Computed values

Within r2SCAN+rVV10, WTeSe (C2/m) is found to have a density of 9.03 g/cm³, an energy above competing phases of 16 meV/atom, a cohesive energy of 4.88 eV/atom and a states at Fermi level of 0.23 per eV per atom.
Na2MgCl4 (Pbam) was studied in r²SCAN, where its density equals 2.27 g/cm³, its energy above competing phases equals 8 meV/atom and its cohesive energy equals 3.42 eV/atom.
Within r²SCAN, Ta$_2$Ti$_3$C$_4$ (C2/m) is found to have a density of 8.84 g/cm³, an energy above competing phases of 35 meV/atom, a cohesive energy of 7.60 eV/atom and a states at Fermi level of 0.28 per eV per atom.
BaSbO$_3$ (Fm$\bar{3}$m) was studied in r²SCAN, where its density equals 6.68 g/cm³, its energy above competing phases equals 70 meV/atom and its cohesive energy equals 4.82 eV/atom.
Within r²SCAN, Dy₃NiSi₂ (Pnma) is found to have a density of 7.72 g/cm³, an energy above competing phases of -30 meV/atom and a states at Fermi level of 0.41 per eV per atom.
Within r2SCAN+rVV10, Li$_2$Si$_2$O$_5$ (Ccc2) is found to have a density of 2.48 g/cm³, an energy above competing phases of 1 meV/atom and a cohesive energy of 5.87 eV/atom. In the lab, Li2Si2O5 (Ccc2) shows a density of 2.454 g/cm³ (orthorhombic).
Co$_4$FePr (P$\bar{6}$m2) was studied in r²SCAN, where its density equals 8.15 g/cm³, its energy above competing phases equals 75 meV/atom and its states at Fermi level equals 0.67 per eV per atom.
Within r²SCAN, Cd$_3$MgS$_4$ (P$\bar{4}$3m) is found to have a density of 4.11 g/cm³ and an energy above competing phases of 11 meV/atom.
Within r²SCAN, Ni2SnGe (Pbcm) is found to have a density of 8.44 g/cm³, an energy above competing phases of 16 meV/atom, a cohesive energy of 4.33 eV/atom and a states at Fermi level of 0.49 per eV per atom.
half-Heusler LiMgP (F-43m) was studied in r²SCAN, where its density equals 1.92 g/cm³, its energy above competing phases equals 370 meV/atom and its cohesive energy equals 2.76 eV/atom.
FeCrTeO6 (P42nm) was studied in r²SCAN, where its density equals 5.79 g/cm³, its energy above competing phases equals 0 meV/atom and its cohesive energy equals 4.70 eV/atom.
Within r²SCAN, MnTiSb (P4/nmm) is found to have a density of 6.74 g/cm³, an energy above competing phases of -26 meV/atom, a cohesive energy of 3.89 eV/atom and a states at Fermi level of 0.43 per eV per atom.
Au$_3$Pd (I4/mmm) was studied in r²SCAN, where its density equals 17.21 g/cm³, its energy above competing phases equals -1 meV/atom, its cohesive energy equals 3.68 eV/atom and its states at Fermi level equals 0.30 per eV per atom.
NiCaBN (P4/nmm) was studied in r²SCAN, where its density equals 4.40 g/cm³, its energy above competing phases equals -55 meV/atom and its states at Fermi level equals 0.12 per eV per atom. In experiments on NiCaBN (P4/nmm), the density is 4.309 g/cm³ (tetragonal, from X-ray cell).
TlCu(CO$_3$)(OH) (P6$_3$/m) was studied in r2SCAN+rVV10, where its density equals 5.64 g/cm³, its energy above competing phases equals 14 meV/atom and its cohesive energy equals 4.63 eV/atom.
Sb2AsS2 (C2/m) was studied in r2SCAN+rVV10, where its density equals 5.18 g/cm³, its energy above competing phases equals -9 meV/atom and its cohesive energy equals 3.19 eV/atom. Measurements on it find a density of 5.21 g/cm³ (paakkonenite).
NiLaSi$_2$ (Cmcm) was studied in r²SCAN, where its density equals 5.85 g/cm³, its energy above competing phases equals -25 meV/atom, its cohesive energy equals 5.31 eV/atom and its states at Fermi level equals 0.41 per eV per atom.
Cr$_2$PdO$_6$ (P4$_2$/mnm) was studied in r2SCAN+U, where its density equals 5.75 g/cm³, its energy above competing phases equals 14 meV/atom and its states at Fermi level equals 0.20 per eV per atom.
phenacite-type MoLi$_2$O$_4$ was studied in r2SCAN+U, where its density equals 3.07 g/cm³ and its energy above competing phases equals -58 meV/atom. Measurements on it find a density of 3.03 g/cm³ (single crystal).
AlFe$_3$Li$_4$O$_8$ (P$\bar{4}$m2) was studied in HSE06, where its density equals 4.18 g/cm³ and its energy above competing phases equals 24 meV/atom.
Within r²SCAN, Y$_3$Sr$_2$Ba$_4$Sb$_3$O$_{18}$ (P1) is found to have a density of 6.19 g/cm³, an energy above competing phases of 12 meV/atom and a cohesive energy of 5.70 eV/atom.
layered antiperovskite Li7O2Br3 (I4/mmm) was studied in r²SCAN, where its density equals 3.18 g/cm³, its energy above competing phases equals 23 meV/atom and its cohesive energy equals 3.57 eV/atom.
Within r²SCAN, Pb$_3$Sr$_2$O$_8$ (C2/m) is found to have a density of 7.20 g/cm³, an energy above competing phases of -2 meV/atom and a cohesive energy of 4.39 eV/atom.
Within r²SCAN, MnCo3Ga2 (Cmmm) is found to have a density of 8.73 g/cm³, an energy above competing phases of 14 meV/atom, a cohesive energy of 4.05 eV/atom and a states at Fermi level of 0.44 per eV per atom.